Compound & Space group & Case & Functional & Remark & Smallest bond length r(C–B) at the defect centre (64-site cell, one-point Brillouin-zone sampling) [Å] & Mean carbon–boron neighbour distance (3 neighbours), defect's C lying farther from its nearest B, 64-site cell, single-k-point sampling [Å] \\
\hline
cubic BAs & F-43m & C on As's site next to C on As's site, charge 0, Cs symmetry & HSE06 at r2SCAN's lattice & the structure may be metastable in r2SCAN; further local modes may be missing & 1.595 & 1.626 \\